DFT results

At the DFT (r2SCAN) level, ordered Sr0.25Ca0.75Sn1.5Ge0.5P2 (R-3m, #166) shows a theoretical VBM–CBM gap of 0.00 eV.

At the DFT (r2SCAN) level, CsTi9B12Sb6 (P-31m, #162) shows a modulus of elasticity in shear of 35 GPa and an elastic modulus of 90 GPa.

According to DFT (r2SCAN), Rb2MgH4(001) surface (Pnma, #62) has a VBM depth below vacuum of 4.36 eV.

At the hybrid DFT (HSE06) level, Hf2S (P63/mmc, #194) shows a theoretical VBM–CBM gap of 0.00 eV.

According to r2SCAN+rVV10, Pt5Te8 (P-3m1, #164) has a ΔE_f of -0.32 eV per atom.

According to r2SCAN+rVV10, Na2TeO2F4 (P42/mnm, #136) has a mass per unit volume of 3.80 g cm⁻³, a ΔE vs. competing phases of 23 meV/atom and an atomization energy per atom of 3.75 eV per atom.

At the r2SCAN+U+rVV10 level, Ni(HNO3)(NO3)2 (P1, #1) shows a bulk modulus K of 29 GPa.

At the DFT (r2SCAN) level, CsNi2B2 (Cmcm, #63) shows a mass per unit volume of 4.91 g cm⁻³, a ΔE vs. competing phases of 17 meV/atom, an atomization energy per atom of 4.66 eV per atom and a DOS at E_F of 0.29 per eV per atom.

At the r2SCAN+U level, CaMnAlO4 (Pnma, #62) shows a mass per unit volume of 4.37 g cm⁻³ and a ΔE vs. competing phases of 56 meV/atom.

According to hybrid DFT (HSE06), GaAl3O6 (Cm) has a ΔE_f of -2.82 eV per atom.

According to DFT (r2SCAN), ordered Hf2IrPdSnSb0.5As0.5 (C2, #5) has a ΔE_f of -0.90 eV per atom.

At the DFT (r2SCAN) level, thoreaulite (SnTa2O6) shows a mass per unit volume of 8.20 g cm⁻³, a ΔE vs. competing phases of -28 meV/atom and an atomization energy per atom of 6.77 eV per atom.

At the DFT (r2SCAN) level, La3Nb4C5 (Immm, #71) shows a mass per unit volume of 6.53 g cm⁻³, a ΔE vs. competing phases of 92 meV/atom, an atomization energy per atom of 6.72 eV per atom and a DOS at E_F of 0.55 per eV per atom.

According to hybrid DFT (HSE06), Sr4Ga2HfWO12 (P4/m, #83) has a theoretical VBM–CBM gap of 3.96 eV.

At the DFT (r2SCAN) level, ordered Mg0.625Zn0.375O (P4/mmm, #123) shows an average volume per atom of 9.5 Å^3/atom.

According to DFT (r2SCAN), Y4RhSe3(310) surface (I-43m, #217) has a surface energy per unit area of 0.95 J/m^2.

At the DFT (r2SCAN) level, HgZn17PdTe18 (Pmn21, #31) shows an average volume per atom of 28.4 Å^3/atom.

At the r2SCAN+rVV10 level, Sr3Ag2S4 (R-3m, #166) shows a mass per unit volume of 4.61 g cm⁻³, a ΔE vs. competing phases of 0 meV/atom and an atomization energy per atom of 4.40 eV per atom.

According to DFT (r2SCAN), K2Gd4MgHf2O12 (C2/c, #15) has a weighted surface energy of the Wulff shape of 0.58 J/m^2, a surface area fraction of the dominant form on the equilibrium crystal shape of 66 %, a flatness of the equilibrium crystal shape of 3.69, an elongation of the Wulff shape of 1.13, a Wulff crystal sphericity of 0.67 and a nanoparticle formation energy (size 5 nm) of -3.262 eV per atom.

At the a fit to the RPA's screening (on r2SCAN's bands) level, Sr3MgCdAs2Se2 (P2/m) shows an inverse screening length of 1.19 Å⁻¹.

According to r2SCAN+rVV10, Rb2CuVTe4 (Fddd, #70) has a ΔE_f of -0.72 eV per atom.

At the hybrid DFT (HSE06) level, ordered In0.5Ga0.5AlTe3 (P21, #4) shows a net spin moment of 0.00 μB per atom.

At the r2SCAN+rVV10, against HSE06's band edges level, Mg_Al in Ba2BiAlSeS4 (Pnma, #62) shows a donor ionisation energy (E_C − E_D) of 2.38 eV, a Mg acceptor binding energy measured from the VBM of 0.72 eV and a min(E_T − E_V, E_C − E_T) for the deepest defect level of 0.72 eV.

At the G0W0 from r2SCAN level, PtBr2F2 (C2/c) shows a theoretical E_g^QP (G₀W₀) of 3.12 eV.

According to r2SCAN+rVV10, Cu2GaBTe4 (I-42m, #121) has a mass per unit volume of 6.19 g cm⁻³, a ΔE vs. competing phases of 107 meV/atom and an atomization energy per atom of 3.52 eV per atom.

According to DFT (r2SCAN), Ca2Y4NiGaGe4 (P21/m, #11) has a mass per unit volume of 5.11 g cm⁻³, a ΔE vs. competing phases of 100 meV/atom, an atomization energy per atom of 4.40 eV per atom and a DOS at E_F of 0.37 per eV per atom.

According to DFT (r2SCAN), Hf3CrC3 (Cm, #8) has a net spin moment of 0.29 μB per atom.

At the r2SCAN+rVV10 level, Tb6IrI10 (P-1, #2) shows a ΔE_f of -1.49 eV per atom.

At the r2SCAN+rVV10 level, Cd2BeSe3 (Cmc21) shows a modulus of elasticity in shear of 23 GPa and an elastic modulus of 61 GPa.

At the r2SCAN+rVV10 level, ordered Mg0.5Cd0.5Te0.75Se0.25(101) surface (C2, #5) shows a VBM depth below vacuum of 5.94 eV.

According to DFT (r2SCAN), Nb2WRe5N12 (Cm) has a surface energy of the most stable facet and termination in the N-rich limit of 1.56 J/m^2 and a Φ (lowest-energy face, lowest-energy termination, N-rich limit) of 6.10 eV.

At the DFT (r2SCAN) level, Zr32CuC31 (Pm-3m, #221) (non-spin-polarized) shows a theoretical VBM–CBM gap of 0.00 eV.